Computed values

| Crystal | Space group | Case | Functional | Remark | Result | measured |
|---|---|---|---|---|---|---|
| GeSi$_5$C$_6$ | P3m1 | - | DFT (PBE) | - | volume 10.8 Å³/atom | - |
| TiSiO4 | Cmmm | - | DFT (PBE) | - | theoretical smallest direct gap 1.106 eV | - |
| InN | F-43m | at 4.5 GPa | DFT (PBE) | - | lattice constant a 4.984 Å; density 6.913 g/cm³; mean distance to the nearest neighbour 2.158 Å; mean distance from the In site to its 4 nearest neighbours 2.158 Å | InN (3C, F-43m) at ambient pressure: a = 4.98 Å (298 K); InN (cubic, F-43m) at ambient pressure: density = 6.97 g/cm³ (X-ray) |
| SnTiPb$_2$O$_6$ | Amm2 | - | DFT (PBE) | without LO-TO splitting | top optical phonon 754 cm-1 | - |
| Ni$_2$Ti$_2$HfSi$_3$ | Pm | +3% biaxial strain parallel to (001), zero out-of-plane strain | PET-OMat-S (machine-learned potential) | - | energy relative to the unstrained cell 22.52 meV/atom; mean in-plane stress, positive in tension 7.568 GPa | - |
| MoRe | P3m1 | - | PET-OMAD-S (machine-learned potential) | - | elastic constant C11 325.0 GPa; elastic constant C12 328.8 GPa; elastic constant C13 226.2 GPa; elastic constant C33 383.7 GPa; elastic constant C44 -86.34 GPa | - |
| HgZnSTe | Pmm2 | +3% shear, axes [100] and [001] | DFT-LDA | without LO-TO splitting | top optical phonon 258 cm-1 | - |
| InAu$_4$Ag | P$\bar{6}$m2 | - | DFT (PBEsol) | - | volume 17.8 Å³/atom | - |
| titanium nitride | - | (110) in-plane biaxial strain of -1% | RPBE | - | density of states within about 0.2 eV of the Fermi level 0.433 states/eV per atom; mean Fermi velocity 6.878 10⁵ m/s; energy relative to the unstrained cell 3.411 meV/atom; mean in-plane stress, positive in tension -5.628 GPa | - |
| Al$_2$GaInO$_6$ | R3 | (0001) in-plane biaxial strain of -1.6% | DFT (PBE) | - | strain normal to the (0001) plane 1.083 % | - |
| HgPb$_3$S$_2$Se$_2$ | Cm | - | GLLB-SC | - | hole mass (harmonic mean over directions) 0.502 m_e | - |
| InScY$_2$N$_4$ | I4/mmm | (110) in-plane biaxial strain of -1% | DFT (PBE) | - | lattice constant a 4.758 Å; lattice constant c 9.493 Å; density 6.085 g/cm³; mean distance to the nearest neighbour 2.318 Å; shortest distance from In to its first shell of neighbours 2.379 Å; longest distance from In to its first shell of neighbours 2.521 Å | - |
| HfGeZrTiO$_8$ | I$\bar{4}$ | (001) in-plane biaxial strain of +1.6% | r2SCAN meta-GGA | - | lattice constant a 4.987 Å; lattice constant c 10.35 Å; density 6.687 g/cm³; mean distance to the nearest neighbour 1.882 Å; shortest distance from Ti to its first shell of neighbours 1.868 Å; longest distance from Ti to its first shell of neighbours 1.868 Å | - |
| SnZrSrBaO$_6$ | F$\bar{4}$3m | - | DFT (PBE) | - | energy of formation -2.69 eV/atom | - |
| Pb5SeTe4 | R-3m | -1.5% uniaxial strain along [11-20] | DFT-LDA | doubtful: the gap is so narrow that the bands may be inverted | hole mass (harmonic mean over directions) 0.073 m_e | - |
| ZnHgCd$_4$S$_6$ | Cm | P = 1 GPa | HSE06@PBE | - | theoretical band gap 1.72 eV | - |